We ran PET-MAD, on structures that it relaxed and DFT didn't on a Ta3Zn3C(111) slab in #227 (remark: on the Zn side of (111), next to Ta) and found that its MLIP activation barrier Ea for dissociation of adsorbed H2O at MLIP-optimized geometries is 0.55 eV and its ETS for H2O dissociation (relaxed and evaluated with an ML potential) is -0.561 eV.

We ran PET-MAD, on structures that it relaxed and DFT didn't on a V4Ge2C(11-20) slab in #189 (remark: on the VGe side of (11−20), O nearest to V, H to Ge) and found that its MLIP activation barrier Ea for dissociation of adsorbed H2O at MLIP-optimized geometries is 0.24 eV and its ETS for H2O dissociation (relaxed and evaluated with an ML potential) is -1.184 eV.

We ran PET-MAD, on structures that it relaxed and DFT didn't on a HfTa2N(001) slab in #129 (remark: on (001), O next to Hf, H to Hf and N) and found that its MLIP activation barrier Ea for dissociation of adsorbed H2O at MLIP-optimized geometries is 0.27 eV and its ETS for H2O dissociation (relaxed and evaluated with an ML potential) is -0.45 eV.

We ran PET-MAD, on structures that it relaxed and DFT didn't on the (01-12) surface of Mn3WO6 in R-3 (remark: on (01−12), O next to Mn, H to Mn and O) and found that its MLIP activation barrier Ea for dissociation of adsorbed H2O at MLIP-optimized geometries is 0.32 eV and its ETS for H2O dissociation (relaxed and evaluated with an ML potential) is -1.30 eV.

When the (10-10) surface of Ta5Al3B in P63/mcm is calculated with PET-MAD, on structures that it relaxed and DFT didn't (remark: on (10−10), next to Ta), the MLIP activation barrier Ea for dissociation of adsorbed H2O at MLIP-optimized geometries is 0.51 eV and the ETS for H2O dissociation (relaxed and evaluated with an ML potential) is -0.21 eV.